Calculated properties

PBE+D3(BJ) run on VZrS₄ (P6̄m2, no. 187), biaxial ε∥ = -1%, (0001) plane finished: strain along the (0001) plane normal = 0.499 %
r2SCAN run on ordered W₀.₂₅Mo₀.₇₅C (P6₃/mmc, no. 194), biaxial ε∥ = -2.4%, (0001) plane finished: strain along the (0001) plane normal = 1.323 %